Simulation summary

crystal  space group  case  functional  remark  result
V12Al3Ge  Pmmm  Zn atom occupying an Al lattice site (site 2 of 2), 1 in 6  optB88-vdW  doubtful: it includes the strain energy of another functional's geometry  ΔE_sub 0.53 eV
NbW2AlN4  P3m1  (11-20) facet, 6.0 Å film  PET-OMat-S (machine-learned potential)  -  surface energy γ 1.22 J/m^2